1. m-Hf0.5Zr0.5O2 (001) slab in vacuum (P21/c, 4 cation layers), Hf planes alternating with Zr planes, no capping or adsorbates: one-shot HSE06 on r2SCAN+rVV10 orbitals and geometries (remark: this method missed its lab check; the k-mesh can miss a band edge) bulk-referenced IP of the surface with the higher vacuum energy 8.48 eV, ionization energy (IE) from the bulk VBM to the lower of the two faces' vacuum levels 8.43 eV
2. a free-standing (100) film of 6 cation layers cut from antipolar orthorhombic (Pbca) HfO2, indexed on a 10.0 × 5.2 × 5.0 Å cell, with 4 H2O taken up on each face per 26 Å² cell: one-shot HSE06 on r2SCAN+rVV10 orbitals and geometries (remark: this method missed its lab check; some molecules are loosely bound and turn easily; sensitive to the arrangement of H; the k-mesh can miss a band edge) ionization energy (IE) from the bulk VBM to the mean vacuum level of the two faces 8.71 eV
3. m-ZrO2 (110) slab in vacuum (P21/c, 8 cation layers), nothing adsorbed on either face: one-shot HSE06 on r2SCAN+rVV10 orbitals and geometries (remark: this method missed its lab check; the k-mesh can miss a band edge) ionization energy (IE) from the bulk VBM to the mean vacuum level of the two faces 6.81 eV